Computed values

formula, space group, method, polarised reflectance contrast ΔR at 250 nm [points]
AlB2 (aluminum diboride), #191, DFT-r2SCAN, 39